First-principles data

monoclinic RbBe₂F₅ (C2, no. 5) / DFT (PBEsol) / bulk modulus: 18 GPa
tetragonal SrNi₂Si₂ (I4/mmm, no. 139) / DFT (PBEsol) / bulk modulus: 90 GPa
tetragonal ScRhPtSn (I4̄m2, no. 119) / DFT (PBEsol) / bulk modulus: 172 GPa
monoclinic Mg₄CoNiO₆ (C2/m, no. 12) / rigid-ion Morse (force field) / bulk modulus: 171 GPa
RuRh (P4/mmm) / r2SCAN meta-GGA / bulk modulus: 311 GPa
orthorhombic MgCd₂ZnS₄ (Pmm2, no. 25) / PET-MAD-S 1.6+D3(BJ) (machine-learned potential) / bulk modulus: 65 GPa
orthorhombic V₅Ir (Cmmm, no. 65) / DFT (PBEsol) / bulk modulus: 238 GPa
Ge2Sn2S3Se (R3m) / r2SCAN meta-GGA (remark: doubtful: it relaxed to a cell whose proportions differ from the given one's by over 8%) / bulk modulus: 27 GPa
tetragonal RuNiCu (P4mm, no. 99) / SevenNet-0 (machine-learned potential) / bulk modulus: 201 GPa
trigonal In₂Ga₄P₃As₃ (P3m1, no. 156) / PET-OMat-S (machine-learned potential) / bulk modulus: 61 GPa
rhombohedral CdCu₃O₄ (R3m, no. 160) / PET-OMat-S (machine-learned potential) / bulk modulus: 117 GPa
Pb3Sn2Se2Te3 (R3m) / PET-OMAD-S (machine-learned potential) / bulk modulus: 44 GPa
trigonal SrCa₂Se₃ (P3̄m1, no. 164) / MACE-MPA-0+D3(BJ) (machine-learned potential) / bulk modulus: 52 GPa
cubic Hf₂MoAg (Fm3̄m, no. 225) / DFT-LDA / bulk modulus: 170 GPa
hexagonal pentacopper silicide (Cu₅Si) (P6̄2m, no. 189) / HSE06 hybrid DFT / bulk modulus: 137 GPa
La2Pt2SbP (P3m1) / PET-OMat-S (machine-learned potential) / bulk modulus: 93 GPa
Ti3WRu2 (P4/mmm) / DFT (PBEsol) / bulk modulus: 224 GPa
rhombohedral Y₂Sc₃In₂N₇ (R3m, no. 160) / DFT (PBEsol) / bulk modulus: 189 GPa
Zr2AgCu (P4mm) / DFT (PBEsol) / bulk modulus: 124 GPa
monoclinic AuGaS₂ (Cc, no. 9) / PET-OMAD-S (machine-learned potential) / bulk modulus: 32 GPa
triclinic BaBTe₃ (P1, no. 1) / DFT (PBEsol) / bulk modulus: 21 GPa
cubic ScAgCuMg (F4̄3m, no. 216) / SevenNet-l3i5 (machine-learned potential) / bulk modulus: 73 GPa
tetragonal Hf₄Al (I4/m, no. 87) / HISS / bulk modulus: 109 GPa
tetragonal LaCu₂GeSi (I4mm, no. 107) / HSE06 hybrid DFT / bulk modulus: 103 GPa